Simulation summary

Crystal; Case; Functional; Remark; Result
pristine (110) face of RuAl; ordered monolayer of the thiol C6HF5S (R-SH → RS* + ½ H2, R = pentafluorophenyl), coverage 2.66 molecules nm⁻², 1 per surface cell; optB88-vdW on rev-vdW-DF2 geometries; "not checked against measurements; r2SCAN+rVV10's magnetism here may be an artefact; noisy by about 0.05 eV"; work function of the uncoated surface 4.91 eV
formation of RhCl3(CO)2 from RhCl(CO)2 and Cl2 by gas-phase oxidative addition; -; ωB97X-D3(BJ); -; "Cl-Cl distance (broken bond, in the product) 3.27 Å; Cl-Cl Mayer bond order (broken bond, in the product) 0.00; Rh-Cl distance (shorter new bond in the product) 2.26 Å; Rh-Cl Mayer bond order (shorter new bond in the product) 0.95; Rh-Cl distance (longer new bond in the product) 2.29 Å; Rh-Cl Mayer bond order (longer new bond in the product) 1.03"
α-cristobalite SiO2(101) with 4.9 single silanols per nm²; "band of the Si-O stretch of OH bonded to Si (mixed with the bend of OH bonded to Si; motion of the slab's own bonds; 5 modes per cell) at the reacting site before the step O-H* + HfCp(NMe2)3 → O-Hf(NMe2)3* + CpH, 1.6 nm² cell"; DFT (PBEsol); "not checked against measurements; rough, from few k-points"; infrared intensity (per cell, summed over both in-plane directions) 610 km/mol
rutile GeO2; Ti_i; DD-RSH-CAM; "a lower state may be missing; less sure for a partly filled d or f shell; the host's gap may be too wide; this method missed its lab check"; "transition level above valence band (+4/+3) 3.13 eV; transition level below conduction band (+4/+3) 2.06 eV; transition level above valence band (+3/+2) 3.67 eV; transition level below conduction band (+3/+2) 1.52 eV; transition level above valence band (+2/+1) 4.66 eV; transition level below conduction band (+2/+1) 0.54 eV"